r2SCAN meta-GGA gives LiFe3Co3AsP3 in P-6m2 a ΔE_f of -0.38 eV/atom.
r2SCAN meta-GGA gives Nb2VN3 in P6_3/mmc a ΔE_f of -1.30 eV/atom.
r²SCAN+rVV10 gives Mn7Rh8Sb in Pm-3m a ΔE_f of -0.48 eV/atom.
r²SCAN+rVV10 predicts that Pb2TiO5 in Ima2 has a ΔE_f of -1.98 eV/atom.
r²SCAN+U predicts that CuCo2FeO5 in C2/m has a ΔE_f of -1.21 eV/atom.
r2SCAN meta-GGA gives HfW4C5 in P6_3/mmc a ΔE_f of -0.31 eV/atom.
r²SCAN+rVV10 predicts that Si2CO2 in R3m has a ΔE_f of -1.54 eV/atom.
r2SCAN meta-GGA predicts that Rh4O3 in P321 has a ΔE_f of -0.53 eV/atom.